First-principles data

formula & symmetry & system & method & remark & result & experimental value \\
\hline
PbHgS$_2$ & Pmc2$_1$ & keeping the CdHgS$_2$ lattice & DFT (r2SCAN) & without LO-TO splitting & highest-frequency Γ mode without LO–TO splitting 296 cm⁻¹ & - \\
NiAs-type ScTe & P63/mmc & +3% uniaxial strain along [11-20], other dimensions held & PET-MAD-S 1.6 (machine-learned potential) & - & softest optical mode frequency at q = 0 (negative if unstable) 113.3 cm⁻¹ & - \\
VTiSiC$_3$ & P3m1 & - & hybrid DFT (HSE06) & - & bulk modulus 208 GPa & - \\
ScYAlN$_3$ & P$\bar{3}$m1 & - & PET-OMAD-S (machine-learned potential) & - & formation energy -1.64 eV per atom & - \\
CuAuSn & I4/mmm & ε_[110] = +3%, uniaxial & DFT (PBEsol) & without LO-TO splitting & highest-frequency Γ mode without LO–TO splitting 184 cm⁻¹ & - \\
α-Li$_2$O & - & ε_[111] = +1.5%, uniaxial & GW (G0W0 from PBE) & - & calculated VBM–CBM gap 7.29 eV & unstrained Li2O (Fm-3m): band gap = 8.0 eV (single crystal) \\
InAlN2 & I-42d & - & AM05 & - & average volume per atom 12.7 Å3/atom & - \\
V$_2$AlC MAX phase & - & uniaxially strained by +4.5% along [1$\bar{1}$00], zero transverse strain & hybrid DFT (HSE06) & without LO-TO splitting & highest-frequency Γ mode without LO–TO splitting 708 cm⁻¹ & - \\
ZnSiSe$_3$ & R$\bar{3}$ & - & optB86b-vdW & - & calculated VBM–CBM gap 0.75 eV & - \\
Mo3WO12 & P4 & - & MACE-MPA-0 (machine-learned potential) & - & highest Gamma-point phonon wavenumber of the calculated cell 1007 cm⁻¹ & - \\
CuInAl$_2$Ga$_2$O$_8$ & Imm2 & - & MACE-MPA-0 (machine-learned potential) & - & formation energy -2.14 eV per atom & - \\
monoclinic Pb2Zn2SeSTe2 & Pm & - & BLYP & - & average volume per atom 32.3 Å3/atom & - \\
InGaPSb & R3m & - & SevenNet-0 (machine-learned potential) & - & formation energy -0.15 eV per atom & - \\
SrTe & R3m & - & hybrid DFT (HSE06) & - & volumetric mass density 4.713 g cm⁻³; average nearest-neighbour interatomic distance 3.345 Å; cell parameter a 4.643 Å; c 24.37 Å; mean distance d$_{avg}$ of the 6 nearest atoms from the Te site 3.363 Å & SrTe (rock-salt, Fm-3m): density = 4.83 g/cm³ \\
SrCu$_2$O$_3$ & Cmmm & - & DFT (r2SCAN) & - & formation energy -1.51 eV per atom & - \\
W$_2$MoPt & P4/mmm & - & SOGGA & without LO-TO splitting & highest-frequency Γ mode without LO–TO splitting 228 cm⁻¹ & - \\
TlSbF6 & C2/m & +0.5% biaxial strain in the (001) plane & DFT (PBEsol) & - & longest Sb bond length in the first coordination shell 1.910 Å & - \\
Pb5C2Ge3 & R3m & at 4 GPa & DFT (r2SCAN) & - & calculated VBM–CBM gap 0.00 eV & - \\
W$_4$STe$_7$ & P3m1 & - & rVV10 & - & softest optical mode frequency at q = 0 (negative if unstable) 13.93 cm⁻¹ & - \\
Zn$_5$Se$_4$Te & I$\bar{4}$m2 & -1% (100) biaxial strain & DFT (r2SCAN) & without LO-TO splitting & highest-frequency Γ mode without LO–TO splitting 237 cm⁻¹ & - \\
KGaSbH & R3m & - & r2SCANh & - & calculated VBM–CBM gap 1.76 eV & - \\
Cs$_3$Ag$_2$Br & P4/mmm & keeping the Cs$_3$Ag$_2$I lattice & DFT (r2SCAN) & - & softest optical mode frequency at q = 0 (negative if unstable) 24.14 cm⁻¹ & - \\
YCd$_2$SbO$_6$ & R3 & sheared by +0.75% between the [0001] and [11$\bar{2}$0] axes & DFT (PBEsol) & - & ΔE vs. the undeformed cell 0.162 meV atom⁻¹; shearing stress (τ) 0.529 GPa & - \\
CdHgZn2Te4 & P3m1 & - & DFT (PBEsol) & - & average volume per atom 31.1 Å3/atom & - \\